cubic perovskite SrSiO₃, strontium-site erbium (Er_Sr), Er doping level: 12.5% / GGA-PBEsol / lattice parameter a 3.656 angstrom / average nearest-neighbor distance at the 12-coordinate dopant site 2.551 angstrom / relative variation of the volume per atom 0.335 %
CaLa₂Zn₃ (space group P4/mmm) / r²SCAN / lattice parameter a 3.729 angstrom / cell parameter along the c axis 11.18 angstrom / ρ_calc 5.493 g cm⁻³ / mean nearest-neighbour (NN) spacing 3.224 angstrom / mean separation ⟨d⟩ between calcium and its 8 closest neighbors 3.220 angstrom
ScZr₂N₃ (space group P-3m1) / r²SCAN / lattice parameter a 3.223 angstrom / cell parameter along the c axis 7.887 angstrom / ρ_calc 6.304 g cm⁻³ / mean nearest-neighbour (NN) spacing 2.275 angstrom / shortest interatomic distance d_min 2.270 angstrom
Sn5Ge2Si5 (space group Pm), Pb substituting for Sn (next to 1 Ge and 3 Sn), 1 in 10 / r²SCAN / lattice parameter a 7.334 angstrom / cell parameter along the b axis 4.193 angstrom / cell parameter along the c axis 10.39 angstrom / average nearest-neighbor distance at the 4-coordinate dopant site 2.748 angstrom / relative variation of the volume per atom 0.599 %
Mg2ScBiO6 (space group R3) / r²SCAN / lattice parameter a 5.294 angstrom / cell parameter along the c axis 14.24 angstrom
CaV₄O₁₀ (space group Pm), vanadium-site zirconium (Zr_V) (site 1 of 4), substitution level 1/8 / r²SCAN / lattice parameter a 4.652 angstrom / cell parameter along the b axis 3.601 angstrom / cell parameter along the c axis 11.68 angstrom / average nearest-neighbor distance at the doped site 1.842 angstrom / relative variation of the volume per atom 1.754 %
L12 TiRh₃, titanium-site bismuth (Bi_Ti), substitution level 1/8 / r²SCAN / lattice parameter a 3.844 angstrom / average nearest-neighbor distance at the 12-coordinate dopant site 2.787 angstrom / relative variation of the volume per atom 1.848 %
ZrPtS₂Se₂ (space group P-3m1), selenium-site arsenic (As_Se), substitution level 1/8 / r2SCAN+D3(BJ) / lattice parameter a 3.695 angstrom / cell parameter along the c axis 11.19 angstrom / average nearest-neighbor distance at the 3-coordinate dopant site 2.458 angstrom / relative variation of the volume per atom -1.255 %